First-principles data

* Ti2Pt in I4/mmm: DFT (LDA) density of states within about 0.4 eV of the Fermi level 0.758 states/eV per atom
* Hf2Sc2IrNi2Zn in R3m, 4 + 4 superlattice: DFT (r2SCAN) density 10.20 g/cm³, mean distance to the nearest neighbour 2.710 Å, lattice constant a 4.523 Å, lattice constant c 45.31 Å, mean distance from Sc to its 14 nearest neighbours 2.981 Å, mean distance from Hf to its 14 nearest neighbours 2.977 Å
* Zr4CoRh in P4/nmm, 2 + 2 superlattice: DFT (PBEsol) formation energy -0.38 eV/atom
* InCuSeS in Pm, 2 + 2 superlattice: DFT (r2SCAN) density 5.263 g/cm³, mean distance to the nearest neighbour 2.379 Å, lattice constant a 5.638 Å, lattice constant b 4.022 Å, lattice constant c 8.054 Å, β of the conventional cell 90.12 °
* Nb<sub>6</sub>TeS in F4<sub>1</sub>32, 2 + 2 superlattice: DFT (r2SCAN) density 8.642 g/cm³, mean distance to the nearest neighbour 2.660 Å, lattice constant a 10.33 Å, mean distance from Te to its 12 nearest neighbours 2.927 Å, mean distance from S to its 12 nearest neighbours 2.849 Å
* RhMnAu<sub>2</sub>S<sub>4</sub> in P2, 1 + 1 superlattice: DFT (PBEsol) mean distance from Rh to its 6 nearest neighbours 2.346 Å, mean distance from Mn to its 6 nearest neighbours 2.301 Å
* Cu3Au-type Zn<sub>3</sub>Ti: r2SCAN+rVV10 (remark: doubtful: it includes the strain energy of another functional's geometry) formation energy -0.22 eV/atom
* BiAg in Pmma: BLYP density of states within about 0.4 eV of the Fermi level 0.463 states/eV per atom
* IrRh2Al3 in P4/mmm: r2SCAN-L (remark: doubtful: it includes the strain energy of another functional's geometry) formation energy -1.04 eV/atom
* Mn<sub>8</sub>Co<sub>2</sub>PtFe in Pm: PBEsol+DMFT largest lasting moment of a d shell in the paramagnet 1.305 μB, largest instantaneous moment of a d shell 2.420 μB, mass enhancement of the quasiparticles 2.385
* Sr2Sb2O4BrCl in P-1, 2 + 2 superlattice: DFT (r2SCAN) formation energy -2.28 eV/atom
* MnMoCo2Ni4 in P4/mmm, 2 + 2 superlattice: DFT (PBEsol) density 9.481 g/cm³, mean distance to the nearest neighbour 2.466 Å, lattice constant a 3.487 Å, lattice constant c 14.50 Å, mean distance from Mn to its 12 nearest neighbours 2.488 Å, mean distance from Mo to its 12 nearest neighbours 2.511 Å